Task: estimate the r²SCAN result for a NaAg3O2(100) slab (space group Ibam).
Answer: surface energy per unit area 0.71 J m-2

Q: What does r²SCAN+rVV10 give for a (100)-oriented surface of kyawthuite (BiSbO4) (space group C2/c) (remark: may be polar)?
A: The surface energy per unit area is 1.93 J m-2.

Task: estimate the r²SCAN result for a (10-17)-oriented surface of pyrophanite (MnTiO3).
Answer: surface energy per unit area 0.94 J m-2

Q: What does r²SCAN give for a Ba2GeAs2(22-1) slab (space group P21/c)?
A: The surface energy per unit area is 0.50 J m-2.

Q: What does r²SCAN give for an ordered Y5Ge1.5Si1.5(10-12) slab (space group P-62m)?
A: The surface energy per unit area is 1.17 J m-2.

Q: What does r²SCAN give for a Sc5O(010) slab (space group C2/c) (remark: perhaps lowered by a distortion)?
A: The surface energy per unit area is 1.24 J m-2.

Q: What does r²SCAN+rVV10 give for a Sc5Te3(10-10) slab (space group P63/mcm)?
A: The surface energy per unit area is 0.81 J m-2.

Task: estimate the r²SCAN result for a Pd3Bi2S2(310) slab (space group I213).
Answer: surface energy per unit area 0.66 J m-2

Q: What does r²SCAN+rVV10 give for a TaRu2(001) slab (space group I4/mmm)?
A: The surface energy per unit area is 2.66 J m-2.

Task: estimate the r²SCAN result for a HoRh6Ge4(50-52) slab (space group P-6m2).
Answer: surface energy per unit area 1.78 J m-2

Task: estimate the r²SCAN+rVV10 result for an Ag2MgSnTe4(001) slab (space group I-42m) (remark: may be polar).
Answer: surface energy per unit area 0.78 J m-2

Q: What does r²SCAN give for a Zr6Co2N(011) slab (space group P21/c) (treated as non-magnetic)?
A: The surface energy per unit area is 1.91 J m-2.

Task: estimate the r²SCAN+rVV10 result for the (100) surface of Rb2AlF5 (space group P4/mmm).
Answer: surface energy per unit area 0.35 J m-2

Task: estimate the r²SCAN result for an Al5Te4Se4(110) slab (space group F-43m).
Answer: surface energy per unit area 0.17 J m-2

Task: estimate the r²SCAN result for the (100) surface of Al2O3 (space group Pbcn).
Answer: surface energy per unit area 1.59 J m-2
In the lab, Al2O3 (phase not stated) shows a mean surface energy of 0.905 J/m² (polycrystal).

Q: What does r²SCAN give for a pyrochlore Tl2Ir2O7(211) slab?
A: The surface energy per unit area is 1.34 J m-2.

Task: estimate the r²SCAN result for a La2Ag3Zn(001) slab (space group Cm).
Answer: surface energy per unit area 0.83 J m-2

Task: estimate the r²SCAN result for the (001) surface of La3ZnO (space group Cmcm).
Answer: surface energy per unit area 0.90 J m-2

Q: What does r²SCAN+rVV10 give for a Sr6Sb3O(131) slab (space group Cmc21)?
A: The surface energy per unit area is 0.53 J m-2.

Q: What does r²SCAN give for an olivine LiScGeO4(121) slab?
A: The surface energy per unit area is 1.17 J m-2.

Task: estimate the r²SCAN result for the (211) surface of CaGdPt4 (space group F-43m).
Answer: surface energy per unit area 1.54 J m-2

Q: What does r²SCAN give for a Li2InAlTe4(110) slab (space group I-4)?
A: The surface energy per unit area is 0.37 J m-2.

Task: estimate the PBEsol result for a Na5Ca2(0001) slab (space group R-3m).
Answer: surface energy per unit area 0.20 J m-2

Task: estimate the r²SCAN result for the (113) surface of BaPd2InSn (space group P4/nmm).
Answer: surface energy per unit area 0.79 J m-2